Calculated properties

- polar orthorhombic ZrO₂ (space group 29) with cation-site Ba at 3.12% and compensating O vacancies on 1.56% of the O sublattice, 0% biaxial strain relative to the polar phase's (111) plane, lowest-energy orientation for this phase, one Zr₃₁BaO₆₃ SQS cell: r²SCAN+rVV10 (remark: not checked against measurements) short lattice constant of the pseudocubic cell 5.063 Å, intermediate pseudocubic lattice parameter 5.106 Å, longest cell edge in the pseudocubic setting 5.291 Å
- monoclinic (P21/c) ZrO2 with La on 6.25% of the cation sites and Ta on 6.25% of the cation sites, clamped to the polar phase's (001) plane at +2% biaxial strain, in its own lowest orientation, one quasi-random Zr28La2Ta2O64 cell: r²SCAN+rVV10 (remark: not checked against measurements) short lattice constant of the pseudocubic cell 5.180 Å, intermediate pseudocubic lattice parameter 5.199 Å, longest cell edge in the pseudocubic setting 5.396 Å
- monoclinic (P21/c) HfO₂ with V on 3.12% of cation sites and N on 1.56% of anion sites, unstressed, disorder represented by a single Hf₃₁VO₆₃N quasirandom cell: DFT (LDA) (remark: not checked against measurements) short lattice constant of the pseudocubic cell 5.044 Å, intermediate pseudocubic lattice parameter 5.132 Å, longest cell edge in the pseudocubic setting 5.209 Å
- non-polar orthorhombic (Pbcn) HfO2 with Sr on 6.25% of the cation sites and compensating vacancies on 3.12% of the O sites, with the dopants filling adjacent cation planes in turn, normal to the polar phase's b axis, no external stress, supercell composition Hf₃₀Sr₂O₆₂: r²SCAN+rVV10 (remark: not checked against measurements) short lattice constant of the pseudocubic cell 4.970 Å, intermediate pseudocubic lattice parameter 5.211 Å, longest cell edge in the pseudocubic setting 5.642 Å